DFT results

When a neutral Mg vacancy (site 2 of 4) in Mg3Pd (P63cm) (24-atom cell, Pd-rich) is calculated with r2SCAN+SOC (remark: doubtful: it includes the strain energy of another functional's geometry), the E_f is 0.46 eV.
When a neutral Va_Co center (site 3 of 3) in Co₃NiGe₈ (cobalt nickel germanide) (C2) (36-atom cell, from the pure elements) is calculated with GGA-PBEsol, the E_f is 1.42 eV.